First-principles data

Formula  Symmetry  Method  Result
Pd8Sn2Sb  C2/m, monoclinic  r²SCAN  average interband dielectric loss factor ε″ over the 800–2500 nm band 29
PdSe8Cl2  Pbca, orthorhombic  r²SCAN+rVV10  electron effective mass parallel to the layers 1.6 m_e; density of states effective mass for electrons 2.4 m_e; CB effective density of states at 300 K 9.4e+19 per cm³; CB1–CB2 separation 0.00 eV; hole effective mass 2.2 m_e; in-plane m_h* 2.0 m_e
Hf8Pd3In  P4/mmm, tetragonal  r²SCAN  Im ε_inter at ħω = 3 eV 16; Im ε_inter at ħω = 5 eV 11
Y3Ag2In9  Immm, orthorhombic  r²SCAN  real part of the dielectric function at 633 nm -5.7; imaginary permittivity ε″ at 633 nm 27